Formula	Space group	System	Method	Remark	Result
Mo₃Sb₇	Im3̄m, no. 229	As substituting for Sb (AsSb) (7-fold site), 1 in 28	r2SCAN meta-GGA	doubtful	N(E) within ~0.4 eV of EF 0.690 states/eV per atom
HfTi₂TaSi₈	Pm, no. 6	-	optB88-vdW	-	N(E) within ~0.4 eV of EF 0.366 states/eV per atom
HfSTe	P3m1, no. 156	I substituting for S (IS), 1 in 9	PBE+D3(BJ)	doubtful	N(E) within ~0.4 eV of EF 0.257 states/eV per atom
PdAu	R3̄m, no. 166	under +0.8% of biaxial strain in the (0001) plane ({111} on the underlying cubic axes)	rSCAN	doubtful	N(E) within ~0.4 eV of EF 0.600 states/eV per atom
GeSb₂Se₄	R3̄m, no. 166	neutral native Se interstitial (Seᵢ), 28-atom cell	GGA-PBEsol	-	N(E) within ~0.4 eV of EF 0.429 states/eV per atom
RbLaRu₂O₆	P4/mmm, no. 123	neutral missing O atom (VO) (site 3 of 3), 30-atom cell	GGA-PBE	-	N(E) within ~0.4 eV of EF 0.633 states/eV per atom; degree of spin polarisation around EF -11.22 %
ThSiS	I4/mmm, no. 139	-	GGA-PBEsol	doubtful	N(E) within ~0.4 eV of EF 0.219 states/eV per atom
Sr₂CuO₂I₂	-	sheet	r2SCAN meta-GGA	-	N(E) within ~0.4 eV of EF 0.142 states/eV per atom
TiNbGe₄	F222, no. 22	Ta substituting for Ti (TaTi), 16.7% Ta	r2SCAN meta-GGA	-	N(E) within ~0.4 eV of EF 0.340 states/eV per atom
TaMoSe4	-	sheet	GGA-PBE	doubtful	N(E) within ~0.4 eV of EF 0.511 states/eV per atom
L10 CoPt	-	neutral missing Co atom (VCo), 32-atom cell	GGA-PBEsol	-	N(E) within ~0.4 eV of EF 1.139 states/eV per atom; degree of spin polarisation around EF -57.56 %; largest local spin magnetic moment μ_spin 2.043 μB
LuN	I4/mmm, no. 139	under -0.8% of biaxial strain in the (001) plane	GGA-PBE	-	N(E) within ~0.4 eV of EF 0.047 states/eV per atom
TiCrB₄	P6/mmm, no. 191	-	GGA-PBEsol	-	N(E) within ~0.4 eV of EF 0.507 states/eV per atom; degree of spin polarisation around EF 32.68 %; largest local spin magnetic moment μ_spin 0.914 μB
RuO₂	Pa3̄, no. 205	neutral missing Ru atom (VRu), 24-atom cell	GGA-PBEsol	-	N(E) within ~0.4 eV of EF 0.624 states/eV per atom
PdSeS	P2₁/c, no. 14	-	GGA-PBEsol	-	N(E) within ~0.4 eV of EF 0.229 states/eV per atom
C15 ZrV₂	-	-	optB88-vdW	-	N(E) within ~0.4 eV of EF 1.644 states/eV per atom
ordered Si₂.₅Ge₀.₅C₂	Cm, no. 8	-	GGA-PBE	-	N(E) within ~0.4 eV of EF 0.087 states/eV per atom
rock-salt ThN	-	-	GGA-PBEsol	-	N(E) within ~0.4 eV of EF 0.441 states/eV per atom
In₄NSb₃	Amm2, no. 38	Si substituting for Sb (SiSb) (site 2 of 2), 16.7% Si	rSCAN	-	N(E) within ~0.4 eV of EF 0.306 states/eV per atom
FeCoPd	I4mm, no. 107	neutral missing Pd atom (VPd), 27-atom cell	GGA-PBE	-	N(E) within ~0.4 eV of EF 0.956 states/eV per atom; degree of spin polarisation around EF -65.24 %; net spin magnetization integrated over the cell 44.6 μB; largest local spin magnetic moment μ_spin 2.930 μB
Rh	Fm-3m	-	r2SCAN+rVV10	-	N(E) within ~0.4 eV of EF 1.347 states/eV per atom
CdO	P42/mmc	-	DFT-LDA	-	N(E) within ~0.4 eV of EF 0.122 states/eV per atom
α-TiCl₃	R3̄, no. 148	Sn substituting for Ti (SnTi), 12.5% Sn	r2SCAN+D3(BJ)	-	N(E) within ~0.4 eV of EF 0.323 states/eV per atom; degree of spin polarisation around EF 99.51 %; net spin magnetization integrated over the cell 6 μB; largest local spin magnetic moment μ_spin 0.860 μB
ordered LiMg₀.₇₅Cd₀.₂₅	R3̄m, no. 166	-	LAK	-	N(E) within ~0.4 eV of EF 0.344 states/eV per atom